First-principles data

PBE+D3(BJ) run on W4Se7Te [P3m1], -1.5% biaxial strain parallel to (0001) finished: hole effective mass (harmonic mean over directions) = 1.558 m_e, strain energy per atom = 6.799 meV atom⁻¹, ⟨σ_∥⟩ (tension positive) = -3.579 GPa
Stillinger-Weber (force field) run on CdZn4SSe4 [R3m], +1.5% uniaxial deformation along [0001] finished: strain energy per atom = 1.453 meV atom⁻¹, σ (uniaxial, tension positive) = 1.374 GPa